Computed values

compound	case	functional	remark	result
In(NMe2)3 adsorbed on hydroxylated bixbyite In2O3(111), with 3.4 bridging OH per nm²	coverage 0.56 per nm², intact	HSE06-D3//r2SCAN+rVV10	not checked against measurements; counts from the monomer, though the vapour can be largely dimers; at best metastable, as a reacted form is lower in r2SCAN+rVV10; a bond of the surface opens	adsorption energy (negative if bound) -3.15 eV
GaEt3 adsorbed on dried amorphous SiO2, with strained, exposed Si and 1.4 free OH per nm²	coverage 0.69 per nm², intact	rev-vdW-DF2//r2SCAN+rVV10	the same calculation in r2SCAN+rVV10 missed its lab check; one small patch, and a learned potential made the glass; the surface is metastable, as it has a lower form; at best metastable, as a reacted form is lower in r2SCAN+rVV10	adsorption energy (negative if bound) -0.78 eV
O3 adsorbed on bare hexagonal La2O3(0001)	coverage 0.83 per nm², intact	RPBE-D3//r2SCAN+rVV10	-	adsorption energy (negative if bound) -0.53 eV
CH3Cl on Si-terminated HfSi(210) (b < c < a setting)	-	rev-vdW-DF2	this method missed its lab check	adsorption energy E_ads (negative = bound) -0.79 eV; formation energy relative to CH4(g), HCl(g) and H2(g) 0.05 eV
SiMe3(NHSiMe3) adsorbed on bare θ-TaN(0001), ending in Ta	coverage 1.12 per nm², intact	vdW-DF2	the same calculation in r2SCAN+rVV10 missed its lab check; the surface is metastable, as it has a lower form; at best metastable, as a reacted form is lower in r2SCAN+rVV10	adsorption energy (negative if bound) -0.55 eV
Hf(NMe2)4 adsorbed on bare monoclinic HfO2(001)	coverage 0.95 per nm², intact	HSE06-D3//r2SCAN+rVV10	not checked against measurements; partly dissociated, with a bond stretched by over 18%; the clean slab may have lower forms	adsorption energy (negative if bound) -5.20 eV
BuPO3H2 adsorbed on TiN(111), with a full layer of O in the places of the next N	coverage 0.68 per nm², intact	vdW-DF2	not checked against measurements; an idealized termination; at best metastable, as a reacted form is lower in r2SCAN+rVV10; a bond of the surface opens	adsorption energy (negative if bound) -2.36 eV
F* on Ir(111) with 3.9 pre-adsorbed CO* per nm²	1.03 nm² cell	rev-vdW-DF2	this method missed its lab check on clean surfaces	adsorption energy E_ads (negative = bound) -3.65 eV; change in adsorption energy relative to the clean surface (positive = weaker binding) -0.01 eV
H2O adsorbed on bare Rh(111)	coverage 1.01 per nm², intact	r2SCAN+rVV10	this method missed its lab check	adsorption energy (negative if bound) -0.64 eV
NH3 adsorbed on NH-precovered Ru(0001) with 5.9 NH per nm²	1.02 nm² cell	r2SCAN+rVV10//rev-vdW-DF2	the same calculation in rev-vdW-DF2 missed its lab check on clean surfaces	adsorption energy E_ads (negative = bound) -1.08 eV; change in adsorption energy relative to the clean surface (positive = weaker binding) 0.23 eV
CO adsorbed on a bare Si0.5Ge0.5(100) slab, p(2×2), dimers buckled	coverage 0.82 per nm², intact	rev-vdW-DF2//r2SCAN+rVV10	the same calculation in r2SCAN+rVV10 missed its lab check; one random arrangement of the alloy	adsorption energy (negative if bound) -1.03 eV
SiFI3 adsorbed on δ-Ni2Si(100) (b < a < c setting) with Ni termination	-	RPBE//rev-vdW-DF2	the same calculation in rev-vdW-DF2 missed its lab check	adsorption energy E_ads (negative = bound) -0.47 eV; formation energy relative to HF(g), SiH4(g), HI(g) and H2(g) -3.28 eV
SiMe3Cl adsorbed on β-Si3N4(0001) with 6.0 NH2 and 6.0 NH per nm²	coverage 0.67 per nm², intact	rev-vdW-DF2//r2SCAN+rVV10	not checked against measurements	adsorption energy (negative if bound) -0.40 eV
acetic acid adsorbed on GaN(0001), with OH on three in four of the top Ga atoms and H2O on the rest	coverage 0.95 per nm², intact	rev-vdW-DF2//r2SCAN+rVV10	not checked against measurements; the slab has an unscreened polarization field; the surface is metastable, as it has a lower form	adsorption energy (negative if bound) -0.77 eV
Si2Cl6 adsorbed at the (011) face of IrSi with Si termination (axis convention b < a < c)	-	r2SCAN+rVV10//rev-vdW-DF2	the same calculation in rev-vdW-DF2 missed its lab check	adsorption energy E_ads (negative = bound) -0.66 eV; formation energy relative to HCl(g), SiH4(g) and H2(g) -5.58 eV
Al(CH3)2I on the Al-terminated (110) surface of Al3Ti	-	optB88-vdW//rev-vdW-DF2	the same calculation in rev-vdW-DF2 missed its lab check; an adsorbate has partly split; some starts fell apart, so it may be short-lived	adsorption energy E_ads (negative = bound) -1.30 eV; formation energy (reference phases: Al(s), CH4(g), HI(g), H2(g)) -1.23 eV
Al(acac)3 adsorbed on bare Cu(111)	coverage 0.67 per nm², intact	vdW-DF2	the same calculation in r2SCAN+rVV10 missed its lab check	adsorption energy (negative if bound) -0.53 eV
SiF3I on a C54 TiSi2(131) surface terminated by both Si and Ti atoms (indexed with a < b < c)	-	RPBE//rev-vdW-DF2	the same calculation in rev-vdW-DF2 missed its lab check	adsorption energy E_ads (negative = bound) -0.02 eV; formation energy relative to HF(g), SiH4(g), HI(g) and H2(g) -4.00 eV
H2 on Si-terminated TiSi(210) (b < c < a setting)	-	optB88-vdW//rev-vdW-DF2	the same calculation in rev-vdW-DF2 missed its lab check	adsorption energy E_ads (negative = bound) -0.36 eV
AlCl3 on the diamond (100) (2×1) reconstructed surface with each dimer atom capped by one H	coverage 0.99 per nm², intact	r2SCAN+rVV10	not checked against measurements; counts from the monomer, though the vapour can be largely dimers	adsorption energy (negative if bound) -0.47 eV
EtNH2 adsorbed on bare α-Al2O3(0001)	coverage 0.73 per nm², intact	ωB97M-V//r2SCAN+rVV10	-	adsorption energy (negative if bound) -2.14 eV
HNMe2 adsorbed on fluorinated rutile SnO2(110), with 4.7 terminal F and 4.7 bridging F per nm²	coverage 0.78 per nm², intact	r2SCAN+rVV10	not checked against measurements; the gap nearly closes, so it's sensitive to the cell and method; depends on the slab's thickness	adsorption energy (negative if bound) -1.04 eV
Ru(EtCp)2 adsorbed on Al-terminated RuAl(100)	-	RPBE//rev-vdW-DF2	the same calculation in rev-vdW-DF2 missed its lab check	adsorption energy E_ads (negative = bound) 0.29 eV; E_f [reference phases: Ru(s), CH4(g), H2(g)] 16.28 eV
PH3 adsorbed on Si(100)-(2×1), with one Cl on each dimer atom	coverage 0.85 per nm², intact	HSE06-D3//r2SCAN+rVV10	not checked against measurements	adsorption energy (negative if bound) -0.18 eV